## diamond cubic silicon, Bi–vacancy defect pair (Bi$_\text{Si}$–V$_\text{Si}$), charge state +1, S = 1, approximately Cs symmetry
r2SCAN on HSE06 geometries results
remark: such values missed their lab check; the ground state is unsure; not corrected for spin contamination; values under 150 MHz may be the supercell's
zero-field splitting D (spin-spin part only): -475 MHz
size of the zero-field splitting E (spin-spin part only): 29 MHz

## 4H-silicon carbide, Mg–Mg defect pair (Mg$_\text{Si}$–Mg$_\text{Si}$), 4H host, one h and one k site of the Si sublattice, +1 charge state, spin-5/2, near-Cs symmetry
PBEsol on HSE06 geometries results
remark: such values missed their lab check; not a gapped ground state in this method; not corrected for spin contamination; values under 150 MHz may be the supercell's; D's sign means little
zero-field splitting D (spin-spin part only): -202 MHz
size of the zero-field splitting E (spin-spin part only): 62 MHz

## bixbyite indium oxide, N–vacancy defect pair (N$_\text{O}$–V$_\text{In}$), spin-1 defect with charge 0, at the indium site surrounded by 6 oxygen atoms at an average of 2.19 Å, symmetry close to C1
PBEsol on HSE06 geometries results
remark: such values missed their lab check; not corrected for spin contamination
zero-field splitting D (spin-spin part only): 26767 MHz
size of the zero-field splitting E (spin-spin part only): 299 MHz